{"formula": "amorphous phase of In-Ga-Zn-O with 2:1:1 cation stoichiometry", "case": "Zn atom (bonded to 4 O; 3.62 Å from the defect) at an O vacancy holding two H (charge +2; as one H on metal and a hydroxyl; the missing O was bonded to 1 In, 1 Ga and 1 Zn; nearest metals Ga at 1.8 Å, Zn at 2.1 Å, In at 2.1 Å, Ga at 3.0 Å and Zn at 3.6 Å)", "xc": "r2SCAN", "remark": "not checked against measurements; a learned potential made the glass; includes a lasting rearrangement of the glass; without the cell's charged background, about 0.2 eV higher per unit of positive charge; with the core hole its sign may differ", "Zn 1s binding energy shift without final-state effects, relative to the Zn average in the defect-free film [eV]": 0.28, "initial-state zinc 1s core-electron binding energy minus that of the same atom without the defect [eV]": 0.21}
{"formula": "diamond cubic elemental silicon", "sg": "Fd-3m", "case": "C at a substitutional site next to interstitial Cr, global-minimum configuration found for each charge state", "xc": "DD-r2SCAN", "V_rel (q = 0) [Å^3]": -8.0, "lowest (most negative or least positive) strain derivative of the formation energy among defect orientations, (001) biaxial tension, q = 0 [meV/%]": 59, "maximum dE_f/dε over defect orientations for biaxial tensile strain in the (001) plane, charge state 0 [meV/%]": 68, "lowest slope of formation energy vs. tensile strain among defect orientations, uniaxial stress along [110], charge 0 [meV/%]": -48, "rate of change of the formation energy with uniaxial-stress tensile strain along [110], q = 0, highest value over orientations [meV/%]": 103}
{"formula": "single gas-phase pair of neutral S and Tl atoms", "case": "classical trajectories on the repulsive branch of the lowest potential curve found, at the stated c.m. energy", "xc": "scalar-relativistic PBE0", "remark": "not checked against measurements", "MTCS at 100 eV [Å²]": 4.34, "MTCS at 300 eV [Å²]": 2.69, "MTCS at 1000 eV [Å²]": 1.46, "MTCS at 3000 eV [Å²]": 0.743}
{"formula": "CaHfO3 crystallized in a perovskite lattice", "case": "(001) epilayer, 0% equibiaxial strain, Pnma, pseudocubic axes chosen so that a ≤ b", "xc": "PBEsol on r2SCAN+rVV10 geometries", "remark": "not checked against measurements; functionals give different space groups", "site-averaged aa component of the O Born effective charge tensor [e]": -2.69, "mean Born effective charge Z*_bb of O [e]": -2.64, "mean Z*_cc(O) [e]": -2.69}
{"formula": "single gas-phase pair of neutral Fe and Sb atoms", "case": "lowest-energy spin-unrestricted solution found", "xc": "scalar-relativistic r2SCAN", "difference between the numbers of majority- and minority-spin electrons at 0.7 Å": 3, "difference between the numbers of majority- and minority-spin electrons at 0.8 Å": 3, "difference between the numbers of majority- and minority-spin electrons at 0.9 Å": 1, "difference between the numbers of majority- and minority-spin electrons at 1 Å": 3, "difference between the numbers of majority- and minority-spin electrons at 1.1 Å": 3, "difference between the numbers of majority- and minority-spin electrons at 1.2 Å": 1}
{"formula": "Cu", "sg": "Fm-3m", "case": "F on Cu's site", "xc": "PBEsol + defect scattering theory", "remark": "another form has nearly the same energy", "dρ_0/dc (c → 0) [μΩ cm per at.%]": 5.04}
{"formula": "tetragonal (P42/nmc) ZrO2 with Al on 6.25% of the cation sites and compensating vacancies on 1.56% of the O sites, with the dopants filling adjacent cation planes in turn, normal to the polar phase's b axis", "case": "stress-free, Zr30Al2O63 cell", "xc": "r2SCAN", "remark": "not checked against measurements", "average ion-clamped dielectric constant ε_∞": 5.00}
{"formula": "Ti on an inner site of S in free-standing monolayer TiS3", "xc": "dielectric-dependent range-separated hybrid r2SCAN", "remark": "such values missed their lab check", "double donor level (2+/+) above E_v [eV]": 0.19, "double donor level (2+/+) below E_c [eV]": 1.31, "(+2/+1) transition level referenced to vacuum [eV]": -5.83}
{"formula": "As replacing Si at the Σ11 (113)[1-10] STGB in fluorite-structure CoSi2", "case": "most stable site, solute coverage of 1 atom per 0.94 nm²", "xc": "r2SCAN", "nearest Co neighbour distance from the As solute [Å]": 2.32, "nearest Si neighbour distance from the As solute [Å]": 2.64, "V_Vor(As solute) [Å^3]": 15.7}
{"formula": "gas-phase electron–CuCl(PH3) collision process yielding the Cu(PH3)⁺ fragment ion, a neutral Cl atom and 2 free electrons", "xc": "PBE0-D3(BJ)//ωB97X-D3(BJ)", "remark": "not checked against measurements", "thermochemical threshold E_th(0 K) [eV]": 10.78}
{"formula": "amorphous phase of In-Ga-Zn-O with 5:1:6 cation stoichiometry", "case": "H atom (of a hydroxyl; nearest O at 1.014 and 1.59 Å; its O has Zn at 2.02 Å (which has 4 O), In at 2.13 Å (5 O), In at 2.52 Å (6 O)) at interstitial H (charge +1; as a hydroxyl; nearest metals Zn at 2.5 Å, In at 2.5 Å, Ga at 2.6 Å, Zn at 2.7 Å and Zn at 3.0 Å)", "xc": "LAK on r2SCAN geometries", "remark": "such values missed their lab check, which had only other elements; a learned potential made the glass; includes a lasting rearrangement of the glass", "²H quadrupole coupling constant C_Q [MHz]": 0.158, "η (EFG)": 0.07}
{"formula": "NH2/NH-terminated β-Si3N4(0001) (6.0 NH2/nm², 6.0 NH/nm²)", "case": "etch step (*N)2(*NH)GeF + HF(g) → (*N)2GeF2···*NH2 (HF adding across the Ge-N back bond (to *NH); Ge in place of the reacting Si atom), 1.50 nm² surface cell", "xc": "HSE06-D3(BJ)//r2SCAN+rVV10", "remark": "not checked against measurements", "initial-state adsorption energy E_ad (negative for binding) [eV]": -0.71, "relative energy of the product (separated reactants = 0) [eV]": 0.01}